Calculated properties

When ordered Hf₀.₇₅Zr₀.₂₅O₂ (P1) is calculated with DFT (LDA) (remark: doubtful), the orientationally averaged effective hole mass (harmonic average) is 2.553 m0.
When ordered InCl₀.₄Br₀.₆ (C2/m) is calculated with DFT-PBEsol (remark: doubtful), the orientationally averaged effective hole mass (harmonic average) is 0.232 m0.